HfNiRhPd (Pmmm)
functional: DFT (r2SCAN)
remark: metallic, and in good metals electrons carry most of the heat
B/G ratio: 2.07
vl: 5.16 km s⁻¹
vt: 2.79 km s⁻¹
Debye velocity: 3.12 km s⁻¹
Debye temperature: 380 K
amorphous limit of the lattice thermal conductivity: 1.0 W/(m K)